{"formula": "In4CuLa5", "sg": "P4/mmm", "xc": "r²SCAN", "elastic constant (C11) [GPa]": 66.2, "elastic constant (C12) [GPa]": 33.5, "elastic constant (C13) [GPa]": 45.0, "elastic constant (C33) [GPa]": 67.8, "elastic constant (C44) [GPa]": 33.9, "elastic constant (C66) [GPa]": 34.6}
{"formula": "BiSnRh2", "sg": "P-6m2", "xc": "r²SCAN", "elastic constant (C11) [GPa]": 182, "elastic constant (C12) [GPa]": 124, "elastic constant (C13) [GPa]": 98.6, "elastic constant (C33) [GPa]": 240, "elastic constant (C44) [GPa]": 84.1}